Simulation summary

* potassium magnesium indium phosphide (KMgInP₂) in C2/m, monoclinic: r²SCAN+rVV10 computed smallest direct gap 1.46 eV
* NbCr₄Ga intermetallic in F4̄3m, cubic: r2SCAN bulk modulus K 223 GPa
* Sc₂Ru₃Al₂ intermetallic in C2/m, monoclinic: r2SCAN average Bader volume of Sc 10.0 Å3, average Bader volume of Ru 23.7 Å3, average Bader volume of Al 9.1 Å3
* N2 Se1 Zr2 in Immm, orthorhombic: r²SCAN+SOC r2SCAN E_g w/ SOC 1.92 eV